We ran SevenNet-l3i5 (machine-learned potential) on neutral antisite bismuth on the titanium sublattice in cubic Ti6InBi in Pm-3 (32-atom supercell, referenced to the pure elements) and found that its ΔEf is 1.17 eV.
We ran r²SCAN on the neutral aluminum vacancy in tetragonal Zr2InAl in P4/mmm (32-atom supercell, referenced to the pure elements) and found that its ΔEf is 2.96 eV.
When monoclinic BaCaFeN2 in C2/m is calculated with r²SCAN (remark: not the ground state), the total magnetic moment per atom is 0.60 μB per atom.
When orthorhombic La4RuAu3 in Pmm2 is calculated with GGA-PBEsol, the N(E) within ~0.4 eV of EF is 0.737 states/eV per atom, the G_VRH is 20.91 GPa, the Young's modulus (Voigt–Reuss–Hill average) is 57.39 GPa, the maximum zone-centre vibrational frequency of the computational cell is 141.2 cm⁻¹, the Poisson's ratio (Voigt–Reuss–Hill average) is 0.373 and the polycrystalline longitudinal sound velocity is 3.188 km s⁻¹.
When Cu2Ga2STe3 in C2 is calculated with r²SCAN+SOC, the calculated largest energy gap near the Fermi level is 0.683 eV and the calculated gap between the highest occupied and lowest unoccupied levels is 0.683 eV.
We ran GGA-PBEsol on gallium substituting for silicon (9-fold site) in hexagonal BaRh6Si4 in P-6m2 (1/12 substitution) and found that its N(E) within ~0.4 eV of EF is 0.399 states/eV per atom.
We ran GGA-PBEsol on orthorhombic BaSr2CaS4 in Cmmm and found that its calculated bandgap energy is 2.06 eV.
We ran r²SCAN+SOC on Pt substituting for Pd in VPd2Ag in P4/mmm (1 in 16) and found that its substitution energy is -0.48 eV.